DFT results

MoNbCN [P3m1, #156], neutral Nb on the Mo site (NbMo), 36-atom simulation cell
functional: optB86b-vdW
DOS within ~0.4 eV of E<sub>F</sub>: 0.343 states/eV per atom

zinc aluminate spinel [Fd-3m, #227], Zn-site Ga (GaZn), 25% Ga doping
functional: r²SCAN
lattice parameter a: 8.125 Å
mean dopant-site bond length (CN = 4): 1.983 Å
change in average atomic volume: 1.649 %